Simulation summary

compound	symmetry	system	method	remark	result
orthorhombic Ca₂Bi₂O₇	Imma, orthorhombic	Ti atom occupying a Bi lattice site (Ti_Bi) (site 2 of 2), site fraction 1/8	CAM-B3LYP	-	calculated gap between filled and empty levels 2.990 eV; net spin moment of the cell 1 μB; largest spin moment on one atom 0.253 μB
monoclinic Ge₃SiO₈	P2/m, monoclinic	-	DFT (PBEsol)	-	static dielectric constant 13.3
L-Mg₂NF	-	(110) slab, 7.4-Å-thick slab	hybrid DFT (HSE06)	-	surface energy 2.28 J/m²
B20 TcSi	-	Al atom occupying a Si lattice site (Al_Si), site fraction 1/16	DFT (r2SCAN)	-	substitution energy 0.34 eV
tetragonal BaTeSe₂	P4mm, tetragonal	-	DFT (r2SCAN)	doubtful: the k-mesh, or the interpolation on it, may be too coarse	density of states within about 0.4 eV of the Fermi level 0.111 states/eV per atom
trigonal Nb₂W₄C₃N₃	P3m1, trigonal	Ta atom occupying a Nb lattice site (Ta_Nb) (next to 6 C), with 16.7% tantalum	TPSS	-	density of states within about 0.4 eV of the Fermi level 0.267 states/eV per atom
tetragonal Nb₂VRh	P4₂/mmc, tetragonal	Mo atom occupying a vanadium lattice site (Mo_V), site fraction 1/8	hybrid DFT (HSE06)	-	density of states within about 0.4 eV of the Fermi level 0.652 states/eV per atom
ilmenite-type ZnSnO₃	R3̄, rhombohedral	(101̄1) slab, 13.1-Å-thick slab	hybrid DFT (HSE06)	-	electron affinity 4.88 eV